Calculated properties

Compound  Symmetry  System  measured  Theory  Remark  Result
Zn₃CdMg₂O₆  R3, No. 146  ε_[0001] = +2.4%, uniaxial  -  GGA-PBEsol  -  lattice parameter a 5.693 Å; unit cell dimension c 16.09 Å; density ρ 5.000 g/cm³; nearest-neighbor distance averaged over all atoms 1.987 Å; minimum first-shell coordination distance d_min of Cd 2.161 Å; maximum first-shell Cd–neighbour separation r_max 2.194 Å
Co₇Si₄  P-6m2, No. 187  -  -  GGA-PBE  -  net magnetization 0.2 μB per atom
BiGe2SbTe5  P3m1  -  -  GGA-PBE  doubtful: it includes the strain energy of another functional's geometry  formation enthalpy -0.1 eV/atom
MoSi₇C₈  R3m, No. 160  ε_[0001] = +0.5%, uniaxial  -  GFN1-xTB (tight binding)  -  DOS near EF (about ±0.4 eV) 0.125 states/eV per atom
Hf₂ScAlO₇  C2, No. 5  -  -  GGA-PBEsol  -  theoretical direct gap Eg,dir 4.047 eV
anti-La2O3-type Mg₃Sb₂  -  ε_biax = -0.75% in the (0001) plane  unstrained Mg3Sb2 (α, P-3m1): band gap 0.82 eV (298 K)  HSEsol  -  theoretical Eg 0.7 eV
ordered Sn₀.₂₅Ge₀.₂₅Si₀.₅O₂  C2/m, No. 12  -  -  rigid-ion Morse (force field)  -  G_Hill 134.2 GPa; Hill-averaged Young's modulus 347.2 GPa; Poisson's ratio νH in the Hill approximation 0.293; longitudinal sound speed in the polycrystalline material 9.128 km/s; vt (polycrystal) 4.940 km/s; Debye temperature ΘD from the average sound velocity 776.5 K
AuAgBr₂  R-3m, No. 166  -  -  r²SCAN  -  formation enthalpy -0.2 eV/atom
ordered W₀.₅Mo₀.₅S₁.₅Te₀.₅  P3m1, No. 156  -  -  LDA  -  formation enthalpy -0.8 eV/atom
NiPdGe  P6₃/mmc, No. 194  -  -  rev-vdW-DF2  doubtful: it includes the strain energy of another functional's geometry  formation enthalpy -0.2 eV/atom
AlInS₃  R-3, No. 148  -  -  GGA-PBEsol  -  formation enthalpy -0.8 eV/atom
ordered Cd₀.₇₅Zn₀.₂₅Te  Cmmm, No. 65  -  -  GGA-PBEsol  -  volume per atom 26 Å3/atom
SnSi₅Ge₆  Pmm2, No. 25  ε_[010] = +1.5%, uniaxial  -  LDA  -  strain-induced change in total energy 2.134 meV/atom; uniaxial stress (tension positive) 2.084 GPa
Rb4TiPtBr12  P-3m1  -  -  GGA-PBEsol  doubtful  hole effective mass (harmonic mean over directions) 1.252 m0
MnS  P6₃/mmc, No. 194  ε_[0001] = -2.4%, uniaxial  unstrained MnS (α, Fm-3m): ordered moment 5 μB (for Mn, 4.2 K)  GGA-PBE  -  largest on-site spin moment 3.900 μ_B; strain-induced change in total energy 4.178 meV/atom; uniaxial stress (tension positive) -3.290 GPa
W₂GaCuO₈  C2/c, No. 15  ε_biax = -1% in the (100) plane  -  r²SCAN  -  maximum first-shell W–neighbour separation r_max 2.175 Å; strain perpendicular to the (100) plane 1.009 %
ordered W₀.₂₅Mo₀.₇₅N  Pmm2, No. 25  -  -  GGA-PBEsol  -  volume per atom 10 Å3/atom
SnMgS₂  P4mm, No. 99  -  -  LDA (VWN)  -  hole effective mass (harmonic mean over directions) 0.710 m0
rock-salt AgBr  Fm-3m, No. 225  +1% (111) biaxial strain, out-of-plane dimension fixed  unstrained AgBr (Fm-3m): electron mass 0.2875 m_e (polaron mass, extrapolated to 0 K, cyclotron resonance)  PW91  -  CBM effective mass 0.20 m0
AlGa₂BN₄  Cm, No. 8  at p = 1.5 GPa  -  rVV10  -  maximum first-shell N–neighbour separation r_max 1.822 Å; relative volume change -5.392 %
La₄SbBi₃  Pm-3m, No. 221  -  -  GGA-PBE  -  volume per atom 36 Å3/atom
Cr2SbTe  P-6m2  +2.4% biaxial strain in the (0001) plane, other dimensions held  -  GGA-PBEsol  -  theoretical Eg 0.0 eV
Ga5AlN6  P31m  -  -  HSE06@PBE  -  theoretical Eg 3.3 eV
rutile HfO₂  -  ε_biax = +1.2% in the (001) plane  -  MACE-MPA-0 (machine-learned potential)  -  strain-induced change in total energy 3.887 meV/atom; average in-plane stress (tensile positive) 4.016 GPa
Ba3ZrSn2O9  P4/mmm  +2.4% biaxial strain in the (001) plane  -  GGA-PBE  doubtful  hole effective mass (harmonic mean over directions) 1.261 m0
NbMo  Cmmm  -  -  PET-OMat-S (machine-learned potential)  -  lowest optical phonon frequency at Γ (imaginary shown as negative) 181.4 cm-1
CaCO₃  Pnma, No. 62  -  -  GGA-PBE  -  CBM effective mass 1.41 m0
ordered SnZr₀.₅Ti₀.₅O₃  P4mm, No. 99  -  -  r²SCAN  -  hole effective mass (harmonic mean over directions) 0.514 m0
hexagonal Na3Sb  P63/mmc  -  band gap 1.1 eV (hexagonal, n-type photocathode)  WC  -  theoretical direct gap Eg,dir 0.419 eV
Fe₄PbBaO₈  Imm2, No. 44  -  -  PBE+U  -  volume per atom 16 Å3/atom
SnHgCO  R3m, No. 160  -  -  HSEsol  -  theoretical Eg 0.2 eV
B1 SiC  -  -  -  non-SCC DFTB (tight binding)  -  relative energy vs. the R3m polymorph 896.7 meV/atom